r²SCAN predicts that a (100)-oriented surface of Fe1 Pt1 Rh2 (I-4m2, tetragonal) (film thickness 3.8 Å) has a surface energy of 2.33 J/m2. r²SCAN+D3(BJ)-ATM predicts that neutral titanium on the silver site in Ag1 N1 Ti2 Zr1 (P4/mmm, tetragonal) (30-atom supercell) has a density of states within about 0.4 eV of the Fermi level of 0.760 states/eV per atom.